DFT results

intermetallic Cu3Ag (P6_3/mmc)
functional: r2SCAN meta-GGA
ε1 at 633 nm: -11
imaginary part of the relative permittivity at 633 nm: 11